Sn3Ge3S3Te2Se (space group Cm)
functional: LDA
remark: doubtful: it includes the strain energy of another functional's geometry
energy of mixing from SnGeSTe and SnGeSSe in the R3m structure: 2.181 meV/atom